[r2SCAN meta-GGA] Fe6Ge5 in C2/m, (021) surface: surface energy per unit area = 1.19 J/m²
[r2SCAN meta-GGA] ThAs2 (102) in Pnma: surface energy per unit area = 0.91 J/m²
[r2SCAN meta-GGA] YBi3Ta12O36 (110) in Cm: surface energy per unit area = 1.17 J/m²
[r2SCAN+rVV10] Tl2ZrS3 in P21/m, (20-1) surface: surface energy per unit area = 0.30 J/m²
[r2SCAN meta-GGA] Mg2RhSi2 (001) in C2/m: surface energy per unit area = 1.24 J/m²
[r2SCAN+rVV10] ordered AlSb0.75As0.25 (311) in P-43m: surface energy per unit area = 0.92 J/m²
[r2SCAN+rVV10] NaGdBr4 in P2/c, (010) surface: surface energy per unit area = 0.22 J/m²
[r2SCAN+rVV10] Hg5Te4S in Imm2, (010) surface: surface energy per unit area = 0.25 J/m²
[r2SCAN meta-GGA] Ta3W2 (107) in I4/mmm: surface energy per unit area = 3.03 J/m²
[r2SCAN meta-GGA] Fe3CoAl4 in P4/mmm, (110) surface: surface energy per unit area = 2.18 J/m²
[r2SCAN meta-GGA] Hf2Al (332) in I4/mcm: surface energy per unit area = 2.02 J/m²
[DFT (PBEsol)] ordered Rb0.25K0.75Li3SiO4 (101) in I4/m (remark: may be polar): surface energy per unit area = 0.68 J/m²
[r2SCAN+rVV10] RbCuTe3 (111) in P-1 (remark: perhaps lowered by a distortion): surface energy per unit area = 0.30 J/m²
[r2SCAN meta-GGA] Zr3O (11-20) in P6322: surface energy per unit area = 1.87 J/m²
[DFT (PBEsol)] Ti3AsN (130) in Cmcm: surface energy per unit area = 1.54 J/m²
[r2SCAN meta-GGA] ordered CdTe0.75Se0.25 (001) in Pmm2: surface energy per unit area = 0.37 J/m²
[r2SCAN meta-GGA] Fe2CoPt4Cu (102) in P4mm: surface energy per unit area = 2.05 J/m²
[DFT (PBEsol)] Ni7PdSi8 (100) in P-1, non-spin-polarized: surface energy per unit area = 1.91 J/m²
[r2SCAN meta-GGA] Mn12Fe17 (100) in I-43m: surface energy per unit area = 1.98 J/m²
[r2SCAN+rVV10] Ag5Ga (001) in C2/m: surface energy per unit area = 1.14 J/m²
[r2SCAN meta-GGA] Ba6RhAu3 (011) in P21/c: surface energy per unit area = 0.44 J/m²
[r2SCAN meta-GGA] Ta2Mn3Ir (01-15) in R-3m: surface energy per unit area = 2.48 J/m²
[r2SCAN meta-GGA] Ag3Sn2Ge3P6 (110) in I-43m (remark: perhaps lowered by a distortion): surface energy per unit area = 0.87 J/m²
[r2SCAN meta-GGA] TbNi2B2C (114) in I4/mmm, non-spin-polarized: surface energy per unit area = 2.01 J/m²
[RPBE] CuGa in Pnma, (100) surface: surface energy per unit area = 0.56 J/m²
[r2SCAN meta-GGA] Nb2Ni21B6 (111) in Fm-3m, non-spin-polarized: surface energy per unit area = 2.44 J/m²
[r2SCAN meta-GGA] GaOF (100) in P41212: surface energy per unit area = 0.92 J/m²
[r2SCAN meta-GGA] Ga2VO4 (211) in Imma: surface energy per unit area = 0.98 J/m²
[r2SCAN meta-GGA] ZrNi2Si2 (104) in I4/mmm, non-spin-polarized: surface energy per unit area = 1.98 J/m²
[r2SCAN meta-GGA] Sc2Zr3N4 (31-2) in C2/m: surface energy per unit area = 1.47 J/m²
[r2SCAN meta-GGA] V3W4Mo4 (80-1) in C2/m: surface energy per unit area = 3.22 J/m²
[r2SCAN meta-GGA] CaAcIn in P63/mmc, (0001) surface: surface energy per unit area = 0.79 J/m²